Simulation summary

dimerized Si(100) (2×1) with a single Cl chemisorbed on every dimer atom, recoil ejection of SiCl from the surface, single MD trajectory, SiCl launched as one body with 9.442 eV at 25° to the outward normal in a random unobstructed azimuth, anchored by 3 Si-Si bonds, Si 1.94 Å under the highest atom, 1.18 nm² cell, 0 K by r²SCAN molecular dynamics → kinetic energy of the SiCl centre-of-mass motion normal to the surface after 145.93 fs 0.71 eV, kinetic energy of the SiCl centre-of-mass motion normal to the surface after 179.79 fs 0.63 eV, kinetic energy of the SiCl centre-of-mass motion normal to the surface after 214.77 fs 0.60 eV, kinetic energy of the SiCl centre-of-mass motion normal to the surface after 253.08 fs 0.58 eV, kinetic energy of the SiCl centre-of-mass motion normal to the surface after 292.35 fs 0.55 eV